formula; symmetry; functional; result
AgRuF6; R-3; HSE06; calculated Eg^dir 2.01 eV
Cs2SnBr2Cl2; I4/mmm, No. 139; HSE06; "calculated Eg^dir 2.00 eV; calculated Eg (with SOC) 1.82 eV; calculated smallest direct gap including spin–orbit coupling (SOC) 1.82 eV"